| Crystal | Symmetry | Functional | Largest component of the Pockels tensor [pm/V] | Maximum electro-optic figure of merit n³r [pm/V] | Largest electro-optic n³r normalised to the permittivity along the field [pm/V] |
|---|---|---|---|---|---|
| wurtz-stannite Li2CdSnS4 | - | DFT (r2SCAN) | 2.27 | 22.8 | 2.92 |
| Y4Al4O11 | Pm | DFT (r2SCAN) | 6.06 | 61.0 | 3.20 |